Computed values

| Crystal | Symmetry | Case | Method | Result |
|---|---|---|---|---|
| ScZrBi | P4/nmm | - | r2SCAN | lattice constant a 4.291 Å; lattice constant c 7.966 Å; density 7.815 g/cm³; mean distance to the nearest neighbour 3.016 Å; shortest distance between two atoms 3.007 Å |
| Rb4CuSi2O7 | No. 2 | nitrogen substituting for oxygen (N_O) (site 3 of 4), 1/14 substitution | r2SCAN | lattice constant a 6.288 Å; lattice constant b 7.192 Å; lattice constant c 7.179 Å; mean distance from the doped site to its nearest neighbour 1.705 Å; change in volume per atom 1.189 % |